YAgS2 (No. 5) | PBE0 | theoretical smallest direct gap 4.020 eV